Computed values

We ran PET-OMat-S (machine-learned potential) on orthorhombic PdSn4 (space group Ccce) ((100) plane strained biaxially by -1.5%) and found that its strain energy per atom is 3.356 meV atom⁻¹ and its mean biaxial stress (tension positive) is -1.417 GPa.
When galena (PbS) (space group Fm-3m) (-1.5% [001] uniaxial strain) is calculated with PET-OMat-S (machine-learned potential), the strain energy per atom is 2.461 meV atom⁻¹ and the uniaxial stress (+ tensile, − compressive) is -1.995 GPa.